crystal  system  method  Cl–C interatomic distance (3 closest C neighbours) [Å]  Cl–C bond-stretching force constant (3 nearest C neighbours) [eV/Å²]  separation between chlorine and its 4th closest neighboring carbon atom [Å]  Cl–C stretching force constant for the 4th nearest C atom [eV/Å²]
diamond (C)  substitutional Cl impurity, charge state +1  r2SCAN  1.74  6.8  2.04  9.0